DFT results

With r2SCAN+rVV10, we obtain for a free-standing (010) slab of polar orthorhombic (Pca21) ZrO2 with 6 cation layers (polar along c, peroxide formed by adding 2 O to each face of the 27 Å² cell) (remark: not checked against measurements) a γ_surf (mean of both faces, relative to the crystal and free O2 at 0 K) of 2.19 J m⁻², an energy with respect to the bulk monoclinic (P21/c) phase and isolated O2 at 0 K of 644.7 meV per cation, an energy of the uncleaved crystal above the bulk monoclinic phase (space group P21/c) of 34.8 meV per cation, an energy of the peroxide-bearing film minus that of the bare film and the O2 consumed, per added O of 0.078 eV, a magnitude of the vacuum-level offset between the two faces of 0.02 eV and an ionisation energy change ΔIE from the bare film (bulk band-edge reference, two-face average) of 1.66 eV.

Calculations on an intermediate of the gas-phase oxidative addition Ir(acac)(CO) + CH4 → IrH(acac)(CH3)(CO) (singlet, with both the old and the new bonds; acac: acetylacetonate) with r2SCAN-D4//ωB97X-D3(BJ) (remark: not checked against measurements) yield an enthalpy minus the summed enthalpies of the isolated reactants, all at 298 K of -84.9 kJ/mol.

Calculations on W solute in pentatitanium trisilicide [P63/mcm] (chemical potentials bounded by the elemental phases or spontaneous vacancy formation, competing compounds not considered) with PBEsol on r2SCAN geometries (remark: the same calculation in r2SCAN missed its lab check) yield an activation energy for Ti-vacancy-mediated diffusion at equilibrium under Ti-rich conditions, referenced to the most stable site of 6.06 eV and an equilibrium activation energy for diffusion by the Ti vacancy mechanism, relative to its most stable site (Si-rich limit) of 4.72 eV.

With r2SCAN-D4/SMD//B3LYP-D4 with 12 explicit outer waters, we obtain for the electrochemical reduction of [Sn(OH)3(H2O)3]⁺(aq) by 2 e⁻ to give [Sn(OH)3]⁻(aq) with loss of 3 H2O (remark: the method's mean absolute error on like measurements is 0.30 V; a structure keeps a stray imaginary mode) a standard reduction potential E° versus the standard hydrogen electrode of -0.23 V.

With HSE06 on r2SCAN geometries, we obtain for vacancy-assisted aluminum migration in molybdenum phosphide [P-6m2] (substitutional on the Mo site, paired with V_Mo) (remark: not checked against measurements; a structure wasn't relaxed in its final electronic state; a saddle isn't fully relaxed; a hybrid on so coarse a k-mesh is unreliable in a metal; activation energies built on it missed their lab check) an in-plane migration barrier, (001) plane of 3.92 eV.

With transition-state theory on optB88-vdW//r2SCAN+rVV10, we obtain for the reaction O-H* + Ru(EtCp)2 → O-Ru(EtCp)* + EtCpH (Ru(EtCp)2 = bis(ethylcyclopentadienyl)ruthenium) at a full inhibitor layer of 1,2,4-triazole (bound by triazole + OH* → C2H2N3* + H2O; 3.4 per nm²) on OH-terminated amorphous SiO2 (4.1 OH nm⁻²) (surface cell area 1.45 nm², p = 10 Pa) (remark: not checked against measurements; from a constrained structure, not a true saddle; one patch of a glass that a learned potential made; the final products' energy is unknown; the slab has a lower form; with estimated vibrations) a log₁₀ of the net reaction rate per surface site (s⁻¹) at 150 °C, side reactions ignored of -62.6, a log₁₀ of the net reaction rate per surface site (s⁻¹) at 250 °C, side reactions ignored of -51.3 and a log₁₀ of the net reaction rate per surface site (s⁻¹) at 350 °C, side reactions ignored of -43.5.

With r2SCAN+rVV10, we obtain for one He atom in hydrogenated amorphous carbon (a-C:H) with 36% H (modelled as C96H54) (at one cell's bottleneck, centred 1.68 Å from the nearest atom of the undisturbed glass, closest contact He to H 1.77 Å, at the transition state) (remark: the glass is a bond-switching model) an atoms-in-molecules (AIM) charge on helium of -0.03 e, a largest shift in position of a host atom of 0.12 Å and a glass deformation energy E_def of 0.05 eV.

With rev-vdW-DF2, we obtain for Cu(hfac) adsorbed on Cu(111) (hfac: hexafluoroacetylacetonate) a total net Bader charge summed over the adsorbate atoms of -0.32 e, a ΔWF on adsorption, 1.41 nm² per adsorbate of 0.28 eV and an upper end of the adsorbate's harmonic vibrational spectrum of 3157 cm-1.

With RPBE-D3//r2SCAN+rVV10, we obtain for F adatom on H-terminated Ge(111) (one H per top-layer Ge atom) (coverage of 0.80 nm⁻²) (remark: not checked against measurements; a self-trapped state could be lower; the gap nearly closes, so it's sensitive to the cell and method; at best metastable, as a reacted form is lower in r2SCAN+rVV10) an adsorption energy, negative when adsorption is favourable of -2.90 eV and an adsorption energy referenced to half a gas-phase F2 molecule of -1.92 eV.

Calculations on the Te_As defect in zinc-blende indium arsenide [F-43m] (defect charge +1, carrier-phonon scattering not included) with HSE06 (partly with r2SCAN force constants) + T-matrix and Boltzmann transport (remark: the same calculation in r2SCAN missed its lab check on dopants that give free carriers; the defect's scattering is probably a little low) yield a concentration of defects at which the phonon thermal conductivity at room temperature falls by 10% of 2.1e+19 per cm³ and a concentration of defects at which the phonon thermal conductivity at room temperature falls by 50% of 4.3e+20 per cm³.

With ωB97M-V//ωB97X-D3(BJ), we obtain for H⁻ formation from gaseous C2H4 by electron-induced ion-pair dissociation, leaving C2H3⁺ (parent molecule: ethylene) (remark: not checked against measurements) a thermochemical threshold at 0 K of 12.39 eV.

Calculations on the N_O defect in baddeleyite-type hafnium oxide (on O bonded to 3 Hf at 2.08 Å on average, magnetization 0 μB per cell at charge +3 and 1 μB per cell at charge +2, not the lowest-energy form at charge +2) with r2SCAN + one-dimensional multiphonon theory with HSE06 coupling (remark: one charge is never the lowest (negative U); a lower electronic state was found; the carrier changes its orbital on the way; one vibration describes it poorly; from an extrapolated curve; near or past the s-wave limit, so it only shows fast capture; such values missed their lab check badly, and real capture can be far faster) yield a direct NMP electron capture cross section, 300 K, charge state +3 of 6.1e-13 cm².

With binary-encounter-Bethe (BEB) theory on Hartree-Fock orbitals with an ωB97M-V threshold, we obtain for gaseous BH(AsH3) (name: (arsine)hydridoboron) (remark: not checked against measurements; a ground state's spin is unsure; a species has a lower, rearranged form) a maximum total electron ionization cross section σ_max of 7.99 Å² and a peak position of the electron-impact ionization cross section of 58 eV.

Calculations on the gas-phase dissociative ionization e⁻ + RuCl(CO) → Ru(CO)⁺ + Cl + 2 e⁻ with ωB97M-V//ωB97X-D3(BJ) (remark: not checked against measurements; a ground state's spin is unsure) yield a thermochemical threshold at 0 K of 10.97 eV.

Calculations on cubic rocksalt (B1) Ga0.75Sc0.25N with 16.7% indium substitution on the cation sublattice (fully relaxed, single Ga28Sc12In8N48 SQS) with r2SCAN+rVV10 yield an effective coordination number of Ga of 5.8, a mean bond length around Ga of 2.139 Å, an effective coordination number of Sc of 5.9, a mean bond length around Sc of 2.213 Å, an effective coordination number of In of 5.9 and a mean bond length around In of 2.250 Å.

With r2SCAN+rVV10, we obtain for a surface Al atom (bonded to 3 O, and to N of the adsorbate; 0.3 Å above the adsorbate-free surface's top heavy atom) beside intact adsorbed pyridine on bare α-Al2O3(0001) (coverage 0.73 per nm²) a r(Al-O) of 1.72 Å and a surface–adsorbate Al–N bond length of 1.95 Å.